First-principles data

G0W0 from HSE06 with spin-orbit coupling predicts that the scandium indium telluride ScInTe3 (space group R3m) has a signed inversion gap at the G0W0 level (negative when bands are inverted) of 1.38 eV.
G0W0 from HSE06 with spin-orbit coupling predicts that the gallium telluride Ga2Te5 (space group I4/m) has a signed inversion gap at the G0W0 level (negative when bands are inverted) of 2.14 eV and a G₀W₀ margin of the topological class of 2.14 eV.
G0W0 from HSE06 with spin-orbit coupling predicts that the zinc tin antimonide ZnSnSb2 (space group I-42d) has a signed inversion gap at the G0W0 level (negative when bands are inverted) of 0.39 eV and a G₀W₀ margin of the topological class of 0.39 eV.
G0W0 from HSE06 with spin-orbit coupling predicts that As3Se2S (space group P-3m1) has a signed inversion gap at the G0W0 level (negative when bands are inverted) of -0.06 eV and a G₀W₀ margin of the topological class of 0.06 eV.